Simulation summary

Vac<sub>B</sub>[0] (site 3 of 3) in Ga<sub>3</sub>Al<sub>2</sub>B<sub>3</sub>P<sub>8</sub> in P222, #16 (supercell of 32 atoms) was studied in r²SCAN, where its average displacement of first-nearest-neighbor atoms away from the defect site equals -0.019 angstrom and its maximum host-atom displacement equals 0.070 angstrom.
A neutral Mn-on-Au antisite (14-fold site) in Mn2Au3 in Fmmm (30-atom cell) was studied in GGA-PBEsol, where its average displacement of first-nearest-neighbor atoms away from the defect site equals -0.026 angstrom and its maximum host-atom displacement equals 0.127 angstrom.
Within r²SCAN, a neutral Cu vacancy (site 2 of 2) in H2Cu3O2F4 in P21/c (44-atom cell) (remark: not the ground state) is found to have an average displacement of first-nearest-neighbor atoms away from the defect site of 0.221 angstrom and a maximum host-atom displacement of 0.456 angstrom.
Vac<sub>Cr</sub>[0] in CeCr<sub>4</sub>Mn<sub>3</sub>O<sub>12</sub> in Im-3, #204 (supercell of 40 atoms) was studied in GGA-PBEsol (remark: not the ground state), where its average displacement of first-nearest-neighbor atoms away from the defect site equals 0.091 angstrom and its maximum host-atom displacement equals 0.311 angstrom.
Within r²SCAN, W<sub>Pt</sub>[0] in W<sub>2</sub>CoPt in I4/mmm, #139 (supercell of 36 atoms) is found to have an average displacement of first-nearest-neighbor atoms away from the defect site of 0.011 angstrom and a maximum host-atom displacement of 0.047 angstrom.
Within GGA-PBEsol, a neutral O vacancy in AmOCl in P4/nmm (24-atom cell) is found to have an average displacement of first-nearest-neighbor atoms away from the defect site of 0.132 angstrom and a maximum host-atom displacement of 0.158 angstrom.
Vac<sub>Bi</sub>[0] in ScTl<sub>2</sub>BiSe<sub>4</sub> in P2/m, #10 (supercell of 32 atoms) was studied in r²SCAN, where its average displacement of first-nearest-neighbor atoms away from the defect site equals 0.062 angstrom and its maximum host-atom displacement equals 0.346 angstrom.
Within r²SCAN, Vac<sub>Sb</sub>[0] in NiSb<sub>2</sub> in Pa-3, #205 (supercell of 24 atoms) is found to have an average displacement of first-nearest-neighbor atoms away from the defect site of 0.072 angstrom and a maximum host-atom displacement of 0.115 angstrom.
Within r²SCAN, Vac<sub>Hf</sub>[0] (site 4 of 4) in Hf<sub>4</sub>NbCN<sub>4</sub> in R3m, #160 (supercell of 30 atoms) is found to have an average displacement of first-nearest-neighbor atoms away from the defect site of 0.080 angstrom and a maximum host-atom displacement of 0.091 angstrom.
Within r2SCAN+D3(BJ), Vac<sub>O</sub>[0] (next to 1 Mg and 3 Sn) in MgCdSn<sub>4</sub>O<sub>6</sub> in Cm, #8 (supercell of 36 atoms) is found to have an average displacement of first-nearest-neighbor atoms away from the defect site of 0.007 angstrom and a maximum host-atom displacement of 0.238 angstrom.
A neutral Co vacancy in Ti2Co2Ni2GaAl in P-4m2 (32-atom cell) was studied in r²SCAN, where its average displacement of first-nearest-neighbor atoms away from the defect site equals -0.052 angstrom and its maximum host-atom displacement equals 0.092 angstrom.
Al<sub>In</sub>[0] (site 2 of 2) in In<sub>3</sub>AlP<sub>2</sub>Sb<sub>2</sub> in Amm2, #38 (supercell of 32 atoms) was studied in HSE06, where its average displacement of first-nearest-neighbor atoms away from the defect site equals -0.134 angstrom and its maximum host-atom displacement equals 0.140 angstrom.